DFT results

1. amorphous InGaZnO4 (cooled at 270 K/ps), O atom (bonded to 1 In and 2 Ga; 3.75 Å from the defect) at interstitial H (charge -1; as a hydroxyl; nearest metals Zn at 2.5 Å, In at 2.7 Å, Ga at 2.9 Å, In at 3.0 Å and In at 3.0 Å): DFT-r2SCAN (remark: such values missed their lab check; a learned potential made the glass; it may ionize in a larger cell; metals trap two of the electrons, and in HSE06 such forms are almost never as stable as charge +1) ¹⁷O C_Q 4.69 MHz, EFG asymmetry parameter η 0.74
2. amorphous In-Ga-Zn oxide (In:Ga:Zn = 2:1:1), O atom (bonded to 1 In and 2 Ga at 1.83 to 2.13 Å), defect-free, quenched sample 3: HSE06 on r2SCAN geometries (remark: such values missed their lab check; a learned potential made the glass) ¹⁷O C_Q 5.73 MHz